DFT results

Within r²SCAN, a (100)-oriented GdCu4Au surface (F-43m, cubic) is found to have a surface formation energy of 1.5 J m⁻². Lu3Pd2Ga9 (Immm, orthorhombic) was studied in GGA-PBEsol, where its magnetic moment equals 0.0 μB/atom. Within G0W0 from r²SCAN, before the exciton, zirconium tungstate (C2/c, monoclinic) is found to have a one-shot GW bandgap before subtracting the exciton binding energy of 5.60 eV. Within GGA-PBEsol, a (10-11)-oriented Zr2Ni3Si surface (P6_3/mmc, hexagonal) (no spin) is found to have a work function Φ of 3.7 eV.